crystal; symmetry; case; theory; result
WTiIr2O8; Cmm2, orthorhombic; +0.5% equibiaxial strain in (100); r²SCAN; "longest O bond length in the first coordination shell 2.102 angstrom; strain along the (100) plane normal -0.244 %"
C32H22Br2O2; P-1, triclinic; -; r²SCAN+D3(BJ); longest O bond length in the first coordination shell 1.207 angstrom
Pb2Zr3O8; C2/m, monoclinic; +0.5% equibiaxial strain in (010); HSE06; "longest O bond length in the first coordination shell 2.318 angstrom; strain along the (010) plane normal -0.233 %"
SrPbHf2O6; Imm2, orthorhombic; -; HSE06; longest O bond length in the first coordination shell 2.084 angstrom
CdZrO3; Pnma; at 10 GPa; HSE06; "longest O bond length in the first coordination shell 2.333 angstrom; (V − V0)/V0 -4.808 %"
LiH3O2; C2/m, monoclinic; -0.75% equibiaxial strain in (001); HSE06+D3; "longest O bond length in the first coordination shell 1.003 angstrom; strain along the (001) plane normal 0.842 %"
Pb3O4; Pbam; +0.5% uniaxial strain along [100]; HSE06; longest O bond length in the first coordination shell 2.497 angstrom
brannerite-type zinc metavanadate; -; under uniaxial strain of +1% in the [001] direction; r²SCAN; "longest O bond length in the first coordination shell 1.841 angstrom; average transverse strain -0.099 %"
AuCuO; P21/m; +0.5% biaxial strain in the (100) plane; HSE06; longest O bond length in the first coordination shell 2.062 angstrom
LiY2RuO6; C2/m, monoclinic; at 10 GPa; HSE06; "longest O bond length in the first coordination shell 2.182 angstrom; (V − V0)/V0 -7.805 %"
WO3; Pbcn; at 12 GPa; HSE06; "longest O bond length in the first coordination shell 1.944 angstrom; (V − V0)/V0 -14.46 %"
C6H4N2O4; P21/c, monoclinic; at 1.5 GPa; HSE06+D3; "longest O bond length in the first coordination shell 1.223 angstrom; (V − V0)/V0 -7.592 %"